Formula; Symmetry; Functional; E_mix (ref. CsAlH2 and CsGaH2, both Cmcm) [meV/atom]
ordered CsAl0.5Ga0.5H2; Pm; r²SCAN; -7.006